First-principles data

proton dissociation step [Ni(OH)(H₂O)₅]^2+ <=> [Ni(OH)₂(H₂O)₄]^+ + H^+ in water
functional: ωB97M-V/SMD//B3LYP-D4 with no outer waters and a literature proton hydration energy
remark: this method missed its lab check; the method's mean absolute error on like measurements is 4.1 log units; a ligand is largely a radical, so the oxidation state is only formal
pK_a at 25 °C: 1.2
standard molar Gibbs energy of reaction at 25 °C: 6.7 kJ/mol

4H-silicon carbide, Hg(Si), on the hexagonal site of Si, net spin 1 μB at charge -1 and 0 μB at charge -2
functional: HSE06
remark: such energies were too low in their lab check
vertical PL energy, conduction band electron captured by the defect at q = -1: 1.29 eV
vertical optical ionization energy, electron to the conduction band, initial charge state -2: 1.87 eV
vertical photoluminescence energy for hole capture at charge -2: 1.27 eV
E_opt (vertical), hole photoionization to the valence band from charge -1: 1.85 eV

Si₀.₅Ge₀.₅(100)-(2×1) slab with one H adsorbed on each atom of the surface dimers, SiH2Cl2 adsorbed, 1.22 nm² cell, gas at 10 Pa
functional: transition-state theory on optB88-vdW//r2SCAN+rVV10
remark: not checked against measurements; one random arrangement of the alloy
lg θeq for molecular adsorption at 250 °C, with no reactions considered: -8.6

HZO (space group Pc, No. 7), La(Zr), polar orthorhombic phase, Hf and Zr in alternate (001) planes, charge +2, spin 3/2, about C1 symmetry, nucleus: Zr with 7 O at 2.01 to 2.26 Å, 2.2 Å from the atom with the most spin
functional: HSE06
remark: a lower, rearranged state exists; the ground state is unsure; the defect's images may have set the spin's place; the isotropic part is numerically unsure by about 3 MHz; the isotropic part lacks core polarization
⁹¹Zr hyperfine interaction tensor eigenvalue closest to zero: 5.88 MHz
⁹¹Zr principal hyperfine coupling constant of intermediate magnitude: 6.29 MHz
zirconium-91 principal hyperfine coupling (largest in magnitude): 6.88 MHz

reduced-density amorphous InGaZnO₄ (ρ = 4.75 g cm⁻³), Zn atom (neighbours O at 1.82, 2.00, 2.02 and 2.04 Å; nearest metal In at 2.77 Å), defect-free, quenched sample 5
functional: r2SCAN ΔSCF
remark: not checked against measurements; a learned potential made the glass
Zn 2p core-level binding energy shift relative to the Zn average in the defect-free film: 0.07 eV

amorphous SiO2 with 4.1 OH per nm², reaction O-H* + HfI4 → O-HfI3* + HI at a full inhibitor layer of trimethoxy(propyl)silane (bound by Si(nPr)(OMe)3 + H* → SiC5H13O2* + CH4O; 2.8 per nm²), 1.45 nm² cell, gas at 10 Pa
functional: transition-state theory on ωB97M-V//r2SCAN+rVV10
remark: not checked against measurements; one patch of a glass that a learned potential made; the slab has a lower form; with estimated vibrations
log10(net TOF / s⁻¹) at 150 °C, without competing reactions: -9.8
log10(net TOF / s⁻¹) at 250 °C, without competing reactions: -8.0
log10(net TOF / s⁻¹) at 350 °C, without competing reactions: -6.9

Cu adatom on a free-standing 1T-HfS₂ monolayer containing a single top-layer S vacancy, where it lands from below
functional: r2SCAN+rVV10
remark: this method missed its lab check
z − z_mid, with z_mid the mid-plane of the sheet: -1.59 Å

Si₂H₆ adsorbate on a NiSi(111) slab with Ni/Si termination and 1.9 preadsorbed C5H5 per nm², 1.54 nm² cell
functional: rev-vdW-DF2
remark: this method missed its lab check on clean surfaces
E_ads (negative if bound): -0.47 eV

the gas-phase dissociative electron attachment e⁻ + HfCpH → HfH + Cp⁻
functional: B2GP-PLYP-D3(BJ)//ωB97X-D3(BJ)
remark: not checked against measurements; a ground state's spin is unsure; a structure keeps a stray imaginary mode
minimum energy thermochemically required for the reaction at 0 K: 2.86 eV

surface reaction C₂H₅(ads) + O(ads) → C₂H₄(ads) + OH(ads) on Ru(101̄5)
functional: harmonic transition-state theory on rev-vdW-DF2
remark: this method missed its lab check on barriers
log10 of the forward rate constant in s⁻¹ at 200 °C, per site at unit coverages: -0.3
log10 of the forward rate constant in s⁻¹ at 300 °C, per site at unit coverages: 2.1
log10 of the forward rate constant in s⁻¹ at 400 °C, per site at unit coverages: 3.7
log10 of the reverse rate coefficient in s⁻¹ per surface site at 300 °C, for unit coverages of the reacting species: 0.7

monoclinic HfO2 (space group P21/c), Sn on Hf's site next to a vacancy of O, charge +1, spin 1/2, on the O site with 3 Hf at a mean 2.08 Å, about C1 symmetry, nucleus: Hf with 6 O at 2.01 to 2.21 Å, 3.38 Å from the atom with the most spin
functional: DD-PBE0 on HSE06 geometries
remark: this charge is never the stable one
local spin population from Voronoi analysis: 0.031 electrons

gas-phase ligand exchange Ru(C2H5)Cp(CO)2 + BH3 → RuHCp(CO)2 + BH2CH2CH3
functional: ωB97X-D3(BJ)
Ru–H internuclear separation for the new bond in the first-listed product: 1.58 Å
Mayer bond order of the new Ru-H bond in the first product: 0.82
Ru Hirshfeld charge (first product): 0.26 e
newly formed B–C bond distance in product 2: 1.56 Å
B-C Mayer BO (bond formed, product 2): 1.10
q(B) (Hirshfeld, second product): 0.17 e

a Si dangling bond (backed by three Si) near the interface of HfO2/SiO2 on Si(001), 0.6 Å into the Si from interface 4, the lower (001) face of Si against SiO2, total charge 0, reaction: Si• + NH3 → Si-NH2 + H
functional: LC-ωPBE
remark: one path at one site in one model; the bonds that change differ from those named; the released atom ends up bonded, not free; the products have a lower arrangement; not checked against measurements
backward barrier: 0.60 eV
reaction energy, ΔE: 0.82 eV

a Si dangling bond (backed by two N and one O) near the interface of Si4O5N2 on Si(001), 1.9 Å into the amorphous Si4O5N2 from interface 1, total charge 0, reaction: Si• + H2O → Si-OH + H
functional: RPBE
remark: one path at one site in one model; an end point may not be fully relaxed; more than one step, with one saddle converged; not checked against measurements
ΔETS vs. DB⁰ + H₂O(g): 0.76 eV

bare W(110), reaction AlEt3 → AlEt2* + Et* (AlEt3 = triethylaluminium) at a full inhibitor layer of aniline (bound by aniline → C6H6N* + ½ H2; 2.0 per nm²), 1.48 nm² cell
functional: rev-vdW-DF2//r2SCAN+rVV10
remark: not checked against measurements
transition-state level, with the zero of energy at the separated reactants: -1.35 eV
ΔE‡ (from the adsorbed state): 0.44 eV
shift of the transition-state energy by the inhibitor, inhibited less uninhibited surface, each at its best site: 0.91 eV
reaction energy from the separated reactants to the adsorbed products: -2.29 eV

amorphous In-Ga mixed oxide with a molar In-to-Ga ratio of 1:1, O atom (bonded to 3 In at 2.04 to 2.10 Å), defect-free, quenched sample 1
functional: r2SCAN
remark: such values missed their lab check; a learned potential made the glass
¹⁷O quadrupole coupling constant (C_Q): 5.17 MHz
asymmetry ηQ of the quadrupole coupling tensor: 0.52

tantalum carbide (space group Fm3̄m, No. 225), vacancy-assisted Pt migration, on C's site, paired with a vacancy of C
functional: RPBE on r2SCAN geometries
remark: the same calculation in r2SCAN missed its lab check
diffusion activation energy at constant vacancy concentration: 3.00 eV

reaction CN* → C* + N* on Rh(111) precovered with 5.0 CH3C per nm², 1.01 nm² cell
functional: harmonic transition-state theory on RPBE//rev-vdW-DF2
remark: the barrier may be too low, as DFT didn't follow the whole path
base-10 logarithm of the forward reaction rate constant in s⁻¹ at 200 °C: -10.8
base-10 logarithm of the forward reaction rate constant in s⁻¹ at 300 °C: -6.9
base-10 logarithm of the forward reaction rate constant in s⁻¹ at 400 °C: -4.1
log10 of the reverse rate coefficient in s⁻¹ per surface site at 300 °C, for unit coverages of the reacting species: -2.9

anatase TiO₂ (112) (bulk I41/amd, free-standing slab, 6 cation layers), with 1 × (O added as a peroxide) on each face per 29 Å² cell
functional: PBEsol on r2SCAN+rVV10 geometries
remark: not checked against measurements; these methods wrongly put other TiO2 phases below rutile
ΔE vs. bulk rutile (P42/mnm) + free O₂ at 0 K: 236.5 meV per cation
parent-crystal energy referenced to the bulk P42/mnm rutile phase: -63.4 meV per cation

the gas-phase dissociative ionization e⁻ + SnMeBr3 → SnMeBr2 + Br⁺ + 2 e⁻
functional: ωB97M-V//ωB97X-D3(BJ)
remark: not checked against measurements
minimum energy thermochemically required for the reaction at 0 K: 14.84 eV

monoclinic zirconia, Fe(Zr), charge +2, spin 3, about C1 symmetry, nucleus: O with 1 Fe at 2.06 Å and 3 Zr at 2.12 to 2.24 Å, 2.06 Å from the atom with the most spin
functional: r2SCAN on HSE06 geometries
remark: in a test radical the isotropic part was over 25% off the all-electron value
¹⁷O hyperfine coupling (Axx + Ayy + Azz)/3: -12.6 MHz
¹⁷O anisotropic hfi parameter (A∥ − a)/2: -2.84 MHz

germanium (space group Fd3̄m, No. 227), under a constant hydrostatic pressure of 4 GPa, in tension along [100], other stresses relaxed, stress and strain counted from the hydrostatic state
functional: r2SCAN
shortest interatomic distance d(Ge–Ge) at the highest stress for pairs that were neighbours before straining: 2.56 Å
d_max(Ge–Ge) at peak stress over the neighbour pairs of the undeformed lattice: 2.56 Å

amorphous Si₃N₄ surface with 4.3 NH₂ nm⁻² and 4.3 NH nm⁻², reaction Mo(PhEt)2 → Mo(PhEt)* + PhEt (Mo(PhEt)2 = bis(ethylbenzene)molybdenum) at a full inhibitor layer of acetic acid (bound by AcOH + NH2* → C2H3O2* + NH3; 4.3 per nm²), less one molecule per cell,, 1.16 nm² cell
functional: rev-vdW-DF2//r2SCAN+rVV10
remark: not checked against measurements; from a constrained structure, not a true saddle; its edge-sharing tetrahedra may be unusually reactive; one patch of a glass that a learned potential made; the slab has a lower form; the true top may be higher
transition-state level, with the zero of energy at the separated reactants: 1.04 eV
ΔE‡ (from the adsorbed state): 1.94 eV
shift of the transition-state energy by the inhibitor, inhibited less uninhibited surface, each at its best site: 0.15 eV

gas-phase dissociative electron attachment e⁻ + SiF3(dmp) → SiF3 + dmp⁻, dmp: 3-dimethylaminopropyl
functional: B2GP-PLYP-D3(BJ)//ωB97X-D3(BJ)
remark: not checked against measurements
minimum energy thermochemically required for the reaction at 0 K: 4.37 eV